DFT results

With PET-MAD corrected by r²SCAN, by classical dynamics, we obtain for copper tungsten oxide (Cu2W4O13) in #9 (element: Cu, temperature: 600, vacancies: 0) (remark: from a line fitted to a curved Arrhenius plot, from simulated cells that differ widely) an activation energy for Cu diffusion in the perfect crystal from MD with a DFT-corrected potential of 0.11 eV.
Calculations on ordered Cu2Se0.375S0.625 in #1 with PET-MAD corrected by r²SCAN, by classical dynamics yield an activation energy for Cu diffusion in the perfect crystal from MD with a DFT-corrected potential of 0.18 eV, a log Dtr (or upper bound) for Cu in the ideal lattice at T = 600 K of -4.99 log₁₀ of cm²/s and a log₁₀ Cu-ion conductivity (or upper bound) of the defect-free crystal at 600 K from MD with a DFT-corrected potential of 0.32 S/cm.
With PET-MAD corrected by r²SCAN, by classical dynamics, we obtain for copper selenide (Cu7Se4) in #80 an activation energy for Cu diffusion in the perfect crystal from MD with a DFT-corrected potential of 0.19 eV and a log Dtr (or upper bound) for Cu in the ideal lattice at T = 600 K of -4.98 log₁₀ of cm²/s.